DFT results

According to r2SCAN+rVV10, the CoSi2(001)/Pca2_1-Hf0.5Zr0.5O2(001)/CoSi2(001) junction in short circuit with Co termination of both electrodes (8 cation planes thick, ordered alloy, fluorite-type CoSi2 strained to fit the film, abrupt single-domain model, polarization counted from cubic fluorite, polarized from bottom to top, with one O moved from the film's outermost layer into the electrode at the top interface, one per 53 Å², neutral cell) (remark: not checked against measurements; the electrode is strained by up to 5.1%) has a ΔNe (Bader, defect to bottom electrode's own atoms) of 0.12, a Bader electron transfer from the defect to the top electrode atoms of -0.87, a Bader charge of the moved O of -1.57 e and a depth of the moved O past the electrode's first metal plane of 2.73 Å.